Simulation summary

Co2Mo [Cmcm, no. 63] (at 15 GPa) was studied in DFT-PBEsol, where its lowest optical phonon frequency at Γ (imaginary shown as negative) equals 137.9 cm^-1. Within DFT-PBEsol, Cd2C3 [C2/m, no. 12] is found to have a V/N of 14.6 Å³/atom. Within DFT (LDA), ordered Ba0.25Sr0.5Ca0.25S [Cmmm, no. 65] is found to have a V/N of 25.9 Å³/atom. CuLaGe [P-6m2, no. 187] was studied in r2SCAN+SOC, where its density of electronic states g(E) within roughly 0.2 eV on either side of the Fermi level equals 0.548 states/eV per atom and its average band velocity magnitude at EF equals 2.499 10⁵ m/s. Y3CuZn2 [P-3m1] was studied in DFT-r2SCAN, where its density ρ equals 5.792 g/cm3, its mean NN distance equals 3.039 angstrom, its unit-cell edge length a equals 4.988 angstrom, its unit-cell edge length c equals 6.134 angstrom and its average nearest-neighbor distance at the 8-coordinate Cu site equals 3.048 angstrom. Au2AgPt3Ca3Sr3 [C2, no. 5] was studied in SevenNet-0 (machine-learned potential), where its G_Hill equals 17.77 GPa, its modulus of elasticity (Hill average) equals 47.64 GPa, its frequency of the highest optical mode at Γ in the computed cell equals 161.0 cm^-1, its SrCaPtAu–SrCaPtAg mixing energy (Amm2 endmembers as reference) equals -1.216 meV atom⁻¹, its isotropic Poisson ratio (VRH) equals 0.340 and its longitudinal wave velocity of the polycrystalline aggregate equals 3.099 km/s. Within DFT (LDA), ordered Cs0.5K0.5LiTe [P-3m1, no. 164] is found to have a hole eff. mass (directional harmonic avg.) of 0.618 m_0. Zn2Rb2H4ClF [I4/mmm, no. 139] was studied in r2SCAN+SOC, where its V/N equals 15.3 Å³/atom.